DFT results

WMo₃S₂Te₆ (space group Pm, no. 6), point defect Bi_Mo (site 3 of 3), 1 in 6 by mBEEF -> DOS within ~0.4 eV of E_F 0.322 states/eV per atom
Ir₄Cu (space group I4/m, no. 87) by r²SCAN -> DOS within ~0.4 eV of E_F 0.877 states/eV per atom
Ca3Ir2Ga (space group R-3c), neutral Ir vacancy, 24-atom cell by r²SCAN+SOC -> DOS within ~0.4 eV of E_F 0.520 states/eV per atom
Ni₃Al₃Ga (space group R3̄m, no. 166) by vdW-DF3-opt1 -> DOS within ~0.4 eV of E_F 0.430 states/eV per atom
WMn₂ (space group Fd3̄m, no. 227) by HSE06 -> DOS within ~0.4 eV of E_F 0.856 states/eV per atom
BaIrGa₆ (space group P4/mmm, no. 123) by LDA -> DOS within ~0.4 eV of E_F 0.389 states/eV per atom
Sc₅Ga₃ (space group C2/m, no. 12), point defect Y_Sc (site 3 of 4), 1 in 20 by r²SCAN -> DOS within ~0.4 eV of E_F 0.790 states/eV per atom
ScTiSnN (space group P63mc) by LDA -> DOS within ~0.4 eV of E_F 0.520 states/eV per atom
SnSi3C2Ge2 (space group P3m1) by HSE06 -> DOS within ~0.4 eV of E_F 0.065 states/eV per atom
La₃Ni₄InGa (space group Cm, no. 8) by SOGGA (remark: doubtful: the average over energy may be far from the value at the Fermi level itself, and can even change the other way) -> DOS within ~0.4 eV of E_F 0.788 states/eV per atom
SrMg₅Zn₂ (space group Immm, no. 71) by v2-sregTM -> DOS within ~0.4 eV of E_F 0.479 states/eV per atom
Cs₂NbCl₄Br₂ (space group I4/mmm, no. 139) by SG4 -> DOS within ~0.4 eV of E_F 0.830 states/eV per atom
Ba₂Pt₃Zn₆ (space group P31m, no. 157) by BEEF-vdW -> DOS within ~0.4 eV of E_F 0.383 states/eV per atom
SrLaRu2Si2 (space group P4mm), neutral Si vacancy (site 2 of 2), 24-atom cell by HSE03+SOC -> DOS within ~0.4 eV of E_F 0.465 states/eV per atom
half-Heusler YbPtBi, point defect Pd_Pt, 1 in 16 by SOGGA11 -> DOS within ~0.4 eV of E_F 0.557 states/eV per atom
Ca₄Sn₂N (space group I4₁/amd, no. 141) by HSEsol -> DOS within ~0.4 eV of E_F 0.398 states/eV per atom